First-principles data

crystal; symmetry; system; theory; remark; result
NH₂/NH-terminated β-Si₃N₄(0001) (6.0 NH₂ nm⁻², 6.0 NH nm⁻²); -; "band of the wag of NH2 bonded to Hf and Si (the 4th highest in wavenumber of 4 such; one mode per cell) at the reacting site after the step N-H* + HfBr4 → N-HfBr3* + HBr, slab model with a cell area of 1.5 nm²"; PBEsol; "such values missed their lab check in r2SCAN+rVV10; the product may have lower forms; less sure, as it couples to atoms that were held"; harmonic frequency 725 1/cm
α-cristobalite SiO2(101) with 4.9 single silanols per nm²; -; band of the symmetric C-H stretch of CH3 bonded to O (3 modes per cell) at the reacting site before the step O-Hf(OMe)3* → O-HfH(OMe)2* + H2C=O (earlier: Hf(OMe)4 monomer binds at O-H and loses OMe as MeOH), 1.6 nm² cell; r²SCAN+rVV10; such values missed their lab check in r2SCAN+rVV10; "intensity-weighted band center in the harmonic approximation 2987 1/cm; anharmonic wavenumber estimated from a Morse potential 2855 1/cm; ν̃_harm with H replaced by ²H 2138 1/cm"
zinc-blende InP; F4̄3m, cubic; O_{P}–O_{P} complex, charge 0, C2v symmetry, local vibrational mode: the 2nd highest of 5, shared by the defect's O and O; PBEsol at r²SCAN's lattice; -; harmonic mode frequency ω (64-site supercell, Brillouin zone sampled at one point) 365 1/cm
CuAu-I ordered InGaAs2; P-4m2; Si on In's site next to Zn on Ga's site, In and Ga in alternate (001) planes (the real alloy is mostly random), charge 0, C1 symmetry, local vibrational mode: the 2nd highest of 3; PBEsol at r²SCAN's lattice; -; harmonic mode frequency ω (64-site supercell, Brillouin zone sampled at one point) 345 1/cm
hydroxylated monoclinic HfO2(-111), with 2.3 terminal OH and 2.3 bridging OH per nm²; -; "band of the bend of OH bonded to two Hf (the lower in wavenumber of 2 such; one mode per cell) at the reacting site after the step O-H* + ZrCl4 → O-ZrCl3* + HCl, 1.3 nm² cell"; r²SCAN+rVV10; "such values missed their lab check in r2SCAN+rVV10; the product may have lower forms"; "harmonic frequency 928 1/cm; ν̃_harm with H replaced by ²H 674 1/cm"
pristine Mo(110) slab; -; "band of the C-H stretch of CH2 bonded to three Mo (the higher in wavenumber of 2 such; one mode per cell) at the reacting site after the step Me* → CH2* + H* (earlier: Me is adsorbed alone), slab model with a cell area of 1.1 nm²"; r²SCAN+rVV10; "such values missed their lab check in r2SCAN+rVV10; the product may have lower forms"; "harmonic frequency 3035 1/cm; anharmonic wavenumber estimated from a Morse potential 2901 1/cm; ν̃_harm with H replaced by ²H 2228 1/cm"
amorphous InGaZnO₄ surface model (OH coverage = 6.9 nm⁻²); -; band of the wag of SiH2 bonded to two O (one mode per cell) at the reacting site after the step O-SiH2(NEt2)* + H2O → O-SiH2(OH)* + HNEt2 (earlier: SiH2(NEt2)2 binds at O-H and loses NEt2 as HNEt2), slab model with a cell area of 1.2 nm²; r²SCAN+rVV10; "such values missed their lab check in r2SCAN+rVV10; one small patch, and a learned potential made the glass; the product may have lower forms"; "harmonic frequency 940 1/cm; ν̃_harm with H replaced by ²H 688 1/cm"
Si(111), with one OH on each top Si atom; -; "band of the Si-O stretch of O bonded to Mo and Si (mixed with the Mo-O stretch of O bonded to Mo and Si; motion of the slab's own bonds; one mode per cell) at the reacting site after the step O-H* + MoO2Cl2 → O-MoO2Cl* + HCl, 1.2 nm² cell"; r²SCAN+rVV10; "an idealized termination; the product may have lower forms"; "harmonic frequency 506 1/cm; ν̃_harm with H replaced by ²H 505 1/cm"
rhombohedral perovskite AlLaO₃; -; Hf_{Al}–N_{O} complex, charge 0, C1 symmetry, local vibrational mode: the only one found about its light atoms, an asymmetric Al-N-Hf stretch; HSE06 at r²SCAN's lattice; "its lab check passed, but had no case like this; the structure changed as it relaxed"; harmonic vibrational frequency 970 1/cm
bare InAs(110); -; "band of the In-O stretch of O bonded to In and Mo (mixed with the skeletal bend at Mo bonded to As, Cl and two O; skeletal bend at In bonded to three As and O; one mode per cell) at the reacting site after the step MoO2Cl2 → MoO2Cl* + Cl*, 1.6 nm² cell"; rev-vdW-DF2; the product may have lower forms; harmonic frequency 316 1/cm
4H-SiC; P63mc; P on C's site next to P on Si's site, 4H polytype, charge 0, Cs symmetry, local vibrational mode: the highest of 3, mostly of atoms other than the defect's P, in a phonon gap; PBEsol at r²SCAN's lattice; its lab check passed, but had no case like this; harmonic vibrational frequency 712 1/cm
cubic Sc₂O₃; -; N_{O}, charge -1, C1 symmetry, local vibrational mode: the only one; PBEsol at r²SCAN's lattice; "its lab check passed, but had no case like this; may lie within the host's longitudinal optical band"; harmonic vibrational frequency 715 1/cm
MgO; Fm-3m; Ti on Mg's site next to interstitial H, charge 0, C3v symmetry, local vibrational mode: the highest of 2, mainly a stretch of Ti-H; RPBE at r²SCAN's lattice; -; harmonic vibrational frequency 2028 1/cm
pristine GaN(101̄0); -; "band of the antisymmetric Ga-N stretch of N bonded to three Ga and Hf (mixed with the motion of the slab's own bonds; Ga-N stretch of N bonded to three Ga and Hf; the 2nd highest in wavenumber of 3 such; 2 modes per cell) at the reacting site after the step HfCl4 → HfCl3* + Cl*, slab model with a cell area of 1.0 nm²"; rev-vdW-DF2; the product may have lower forms; intensity-weighted band center in the harmonic approximation 600 1/cm
Ru(0001) with 0.25 ML of O in hcp hollows, (2×2); -; "band of the rock of CH3 bonded to C (the higher in wavenumber of 2 such; one mode per cell) at the reacting site after the step Pt(MeCp)Me3 → Pt(MeCp)Me2* + Me*, slab model with a cell area of 1.0 nm²"; PBEsol; "such values missed their lab check in r2SCAN+rVV10; the product may have lower forms"; harmonic frequency 988 1/cm
HfSiO4; I41/amd; Al on Si's site next to a vacancy of O, charge 0, Cs symmetry, local vibrational mode: the 2nd highest of 2, mainly a stretch of O-Al, in a phonon gap; RPBE at r²SCAN's lattice; its lab check passed, but had no case like this; harmonic vibrational frequency 812 1/cm